DFT results

Compound	Space group	Functional	Remark	Result
Pb31TeSe32	P1	HSEsol	-	density 8.28 g/cm³; energy above competing phases 25 meV/atom
Be3LiNaO4	I4/m	r²SCAN	-	shear modulus 83 GPa; Young's modulus 209 GPa
CoMnNb(211)	Imma	r²SCAN	-	work function 4.05 eV
BeAl2SbAsTe	P3m1	r2SCAN+rVV10	-	volume 24.8 Å³ per atom
Zr7NbNi4Pd4Sn8	Imm2	r²SCAN	-	magnetic moment 0.00 μB per atom
cubic SnO2(111)	Pa-3	r²SCAN	-	surface energy 1.31 J/m²
Mo2MgO4(100)	Fd-3m	r2SCAN+U	may be polar	surface energy 1.89 J/m²
Mo16Mg8O31N	Cm	r2SCAN+U	-	calculated least direct gap 2.03 eV; calculated band gap with spin-orbit coupling 2.02 eV
AsO2F	Cc	HSE	-	calculated band gap 3.40 eV
Bi2Sc3SbO12	Cmmm	r2SCAN+rVV10	-	density 6.42 g/cm³; cohesive energy 5.35 eV/atom
Ni3Sb	Cmcm	r²SCAN	-	density 9.59 g/cm³; energy above competing phases 48 meV/atom; cohesive energy 4.21 eV/atom; states at Fermi level 0.60 per eV per atom
Cs2Na2HfO4	Ibam	r2SCAN+rVV10	-	density 5.17 g/cm³; cohesive energy 4.72 eV/atom
Zr5As3O	P6_3/mcm	r²SCAN	-	magnetic moment 0.00 μB per atom
Mg3Te2I2	P-3m1	r²SCAN	-	volume 30.6 Å³ per atom
Co2TiScSi2(101)	P2_1/m	r²SCAN	on (101), next to Co, Sc, Si and Ti	barrier to splitting gaseous N2 in r2SCAN 0.16 eV
Al2Ga2Ir3Co	Pn-3m	r²SCAN	-	shear modulus 97 GPa; Young's modulus 255 GPa